Calculated properties

Crystal	Space group	System	Theory	Remark	Result
ordered Hf0.6Zr0.4N	C2/m	biaxially strained by +3% in the (001) plane	DFT (PBE)	-	near-Fermi-level density of states (DOS, window half-width ≈ 0.2 eV) 0.336 states/eV per atom; strain energy 31.80 meV per atom; mean biaxial stress (tension positive) 13.90 GPa
ordered NbW0.5Mo0.5S4	Pmm2	-	rev-vdW-DF2	-	enthalpy of formation -1.10 eV/atom
ordered Ge0.7Si0.3	R3m	-3% strain applied along the [11-20] axis	PET-OMAD-S (machine-learned potential)	-	strain energy 7.429 meV per atom; applied uniaxial stress (σ > 0 for tension) -3.668 GPa
CoAgAl2	P4/mmm	-	DFT (LDA)	-	near-Fermi-level density of states (DOS, window half-width ≈ 0.2 eV) 0.371 states/eV per atom; Fermi-surface average of vF 5.847 10⁵ m/s; spin polarization near EF -0.86 %; highest spin magnetic moment among all atomic sites 0.483 μ_B
HfZrTi2S8	Amm2	-	MACE-MPA-0 (machine-learned potential)	without LO-TO splitting	highest-frequency Γ mode without LO–TO splitting 322 1/cm
Ta3SbO10	Pm	-	DFT (PBE)	-	shortest Sb nearest-neighbour distance 1.939 Å; maximum distance from Sb to its first-shell neighbors 2.150 Å
YAlB2N4	P3m1	-	rev-vdW-DF2	-	mean atomic volume 9.4 Å³/atom
K2TiMoS6	P4/mmm	at p = 6 GPa	PET-OMat-S (machine-learned potential)	-	mean atomic volume 20.5 Å³/atom